Simulation summary

Calculations on a substrate-free Hf$_{0.5}$Zr$_{0.5}$O$_{2}$ film 6 cation layers thick, cut parallel to the (001) plane of the monoclinic P21/c crystal (Hf and Zr in alternate planes, 2×1 cell, bare, doped with 1 Ge for Hf per 53 Å² cell, dopants in the outermost cation layer at the face with the lower vacuum level before doping) with LDA on r2SCAN+rVV10 geometries (remark: not checked against measurements; includes a lasting rearrangement of the host) yield an energy of solution of germanium from rutile GeO$_{2}$, forming monoclinic HfO$_{2}$ of -0.412 eV per Ge and a vacuum-level step of the doped film minus that of the undoped film (each as the originally higher-level face minus the other) of -0.61 eV.
Calculations on a slab model of the antipolar orthorhombic Pbca ZrO$_{2}$ (001) surface (free-standing, 6 cation layers) (indexed on a 10.1 × 5.3 × 5.1 Å cell, bare, doped with 1 Ge for Zr per 53 Å² cell, dopants in the middle layers) with r2SCAN on r2SCAN+rVV10 geometries (remark: not checked against measurements) yield an energy of solution of germanium from rutile GeO$_{2}$, forming monoclinic ZrO$_{2}$ of 1.066 eV per Ge and an unsigned change in vacuum-level step relative to the undoped film of 0.14 eV.